Computed values

[DFT (PBE)] alpha-WB (space group I41/amd), (110) surface, 6.7 Å film: electron work function = 4.6 eV
[r2SCAN+rVV10] trigonal NiLiOS (space group No. 156), (11-20) face, 7.5 Å film: electron work function = 3.5 eV
[HSE03] trigonal Mo2MnMgN4 (space group No. 164), (11-20) face, 7.1 Å film (remark: doubtful: this k-mesh is coarse for a metal): electron work function = 4.2 eV
[DFT (PBEsol)] orthorhombic AlNb (space group No. 65), (010) face, 12.9 Å film: electron work function = 4.2 eV
[DFT (PBEsol)] CuAu2Pt3, (100)-oriented film, about 9 Å thick (on the ordered crystal's own axes), with Ag for the outermost Au: electron work function = 4.9 eV
[r2SCAN meta-GGA] tetragonal Al5Ni4Co (space group No. 123), (110) face, 4.0 Å film: electron work function = 4.8 eV
[DFT (PBEsol)] tetragonal AuSrSi3 (space group No. 107), (100) face, 6.6 Å film: electron work function = 4.0 eV
[rSCAN] yttrium monochloride (YCl), free-standing 2D crystal: electron work function = 4.7 eV